DFT results

single-layer MoS2/a-Y0.6Al0.4O1.5 interface; dielectric-dependent PBE0 (remark: a learned potential made the glass; this method failed its lab check); theoretical insulator gap: 6.206 eV
4H-SiC/a-B0.7Sc0.3O0.91N0.39 interface; dielectric-dependent PBE0 (remark: a learned potential made the glass); theoretical insulator gap: 6.175 eV